DFT results

compound; space group; theory; ΔHf [eV per atom]
K2GeH6; Fm-3m; RPA@r²SCAN; -0.05